Computed values

CdHgZr2S6 [#155], -0.8% biaxial strain in the (0001) plane; GGA-PBEsol; electron band mass: 0.39 m0
AlBN2 [#160], -1% biaxial strain in the (0001) plane; GGA-PBEsol; electron band mass: 0.42 m0
ordered Ge0.3Si0.7 [#160]; GGA-PBE; electron band mass: 0.28 m0
cubic aluminium phosphide; r²SCAN; electron band mass: 0.32 m0
InGa2AlSe6 [#8]; PBEsol+D3(BJ); electron band mass: 0.16 m0
zinc-blende ZnSe [#216], -1.2% uniaxial strain along [110]; GGA-PBEsol; electron band mass: 0.09 m0 [measured: unstrained ZnSe (F-43m): electron mass = 0.14 m_e (298 K)]
Sr2HfTiO6 [#83]; r²SCAN; electron band mass: 0.71 m0
GeBi4Te7 [#164], +3.6% uniaxial strain along [11-20], other dimensions held; rev-vdW-DF2; electron band mass: 0.12 m0 [measured: GeBi4Te7 (P-3m1): electron mass = 0.27 m_e (conductivity mass, strongly degenerate n-type, reflectivity)]
GaAlO3 [#161], +0.5% biaxial strain in the (0001) plane; r²SCAN; electron band mass: 0.36 m0
In2AlGaMg2O8 [#6], +2% uniaxial strain along [001]; LDA; electron band mass: 0.25 m0
KLiNb2O6 [#146]; mBJ; electron band mass: 1.07 m0
SnPtS2Se2 [C2/m]; LDA (remark: doubtful: the gap is so narrow that the bands may be inverted); electron band mass: 0.42 m0
MgSn5O6 [#99], +1.2% biaxial strain in the (001) plane; revPBE+D3; electron band mass: 0.34 m0
GeTiO3 [#221]; GGA-PBE; electron band mass: 0.29 m0
W2Mo2S5Se3, two-dimensional (2D) nanosheet, +2.4% uniaxial strain in its plane, at right angles to a shortest lattice vector; r²SCAN; electron band mass: 0.38 m0
Cs2CdPbBr6 [#225], -2% biaxial strain in the (001) plane; PBE+D3(BJ); electron band mass: 0.26 m0